DFT results

Calculations on BiSbS₃ (#12) with LDA yield a calculated direct band gap of 0.858 eV.
With PBE, we obtain for an atomically thin sheet of MoSeTe an electron affinity χ of 3.87 eV.
Calculations on kyawthuite (BiSbO₄) (#15) (+3.6% shear, axes [010] and [001]) with PBE+D3(BJ) yield an electron effective mass of 0.72 m0.
Calculations on CuAg₆Co₅ (#156) (under biaxial strain of -3.6% in the (101̄0) plane) with PBE yield a total magnetic moment per atom of 0.72 μB/atom.
Calculations on Al₅GaN₆ (#157) (under biaxial strain of -1% in the (112̄0) plane) with RPBE+D3 yield a calculated Eg of 3.75 eV.
Calculations on MgNiPBr (Pmm2) with PBEsol yield an electronic DOS in a window of about ±0.2 eV centered on the Fermi energy of 0.693 states/eV per atom and a mean magnitude of the group velocity on the Fermi surface of 3.240 10⁵ m/s.
With revPBE, we obtain for MnSe (P63/mmc) (remark: not the ground state) an electronic DOS in a window of about ±0.2 eV centered on the Fermi energy of 0.609 states/eV per atom, a mean magnitude of the group velocity on the Fermi surface of 3.397 10⁵ m/s, a spin polarization near EF of 17.54 % and a largest local magnetic moment (spin contribution) of 4.221 μ_B.
With LDA, we obtain for ScAgTe₂ (#123) (at 1 GPa) an electronic DOS in a window of about ±0.2 eV centered on the Fermi energy of 0.440 states/eV per atom.